When a Ge-site vacancy in tetragonal germanium dioxide (charge 0, spin 1, about Cs symmetry, nucleus: Ge with 6 O at 1.73 to 2.17 Å, 2.96 Å from the atom with the most spin) is calculated with r2SCAN on HSE06 geometries (remark: a lower, rearranged state exists; the state is in doubt; the ground state is unsure; the isotropic part lacks core polarization), the ⁷³Ge Fermi contact hyperfine interaction is 5.72 MHz and the ⁷³Ge anisotropic hf coupling A<sub>aniso</sub> (A∥ = A<sub>iso</sub> + 2A_aniso) is -0.41 MHz.
We ran PBEsol on HSE06 geometries on a pair made of the H interstitial and Si-site P in zinc-blende GeSi (an ordered alloy, charge +1, spin 1/2, about C3v symmetry, nucleus: Ge with 1 H at 1.85 Å and 3 Si at 2.36 Å, with the most spin) (remark: this charge is never the stable one; the isotropic part lacks core polarization) and found that its ⁷³Ge Fermi contact hyperfine interaction is -19.4 MHz and its ⁷³Ge anisotropic hf coupling A<sub>aniso</sub> (A∥ = A<sub>iso</sub> + 2A_aniso) is -16.3 MHz.
When a vacancy of Ge next to interstitial F in diamond-cubic Ge [Fd-3m] (at the measured lattice, charge -2, spin 1/2, about C1 symmetry, nucleus: Ge with 4 Ge at 2.45 to 2.46 Å, 2.46 Å from the atom with the most spin) is calculated with DD-PBE0 on HSE06 geometries (remark: probably depends on the cell's size; sensitive to the k-mesh; the isotropic part lacks core polarization), the ⁷³Ge Fermi contact hyperfine interaction is -11.1 MHz and the ⁷³Ge anisotropic hf coupling A<sub>aniso</sub> (A∥ = A<sub>iso</sub> + 2A_aniso) is -1.65 MHz.